DFT results

Mg2Ge3O8 (space group C2/m)
functional: r2SCAN with spin-orbit coupling, ΔSCF scaled to measurement
A-band excitation energy of Sb(III): 3.49 eV
Sb(III) photoluminescence (PL) energy: 2.22 eV